Computed values

Q: What does DFT-r2SCAN give for HfSc<sub>2</sub>Ca<sub>3</sub>As<sub>6</sub> (space group C2/m)?
A: The shortest distance between two atoms is 2.721 Å.

Q: What does DFT (LDA) give for the (001) surface of Ba8CuGa2 (space group C2/m) (15.0 Å film)?
A: The work function is 0.6 eV.

Q: What does DFT (LDA) give for the (11-20) surface of PbMn2O6 (space group P-31m) (7.4 Å film) (remark: not the ground state)?
A: The density of states within about 0.2 eV of the Fermi level is 0.350 states/eV per atom, the spin polarisation near the Fermi level is -10.47 % and the largest spin moment on one atom is 2.447 μB.

Task: estimate the DFT-HSE06 result for In4AlAs3Sb2 (space group Cm).
Answer: theoretical band gap 0.2 eV